Calculated properties

According to r2SCAN meta-GGA, a Ga atom (bonded to 4 O at 1.80 to 1.89 Å) (the higher in coupling of 2 such) in amorphous Ga-Zn oxide (Ga:Zn = 2:1) (defect-free, quenched sample 3) (remark: such values missed their lab check; a learned potential made the glass) has a ⁷¹Ga quadrupole coupling constant (C_Q) of -15.8 MHz and an electric field gradient asymmetry parameter of 0.47.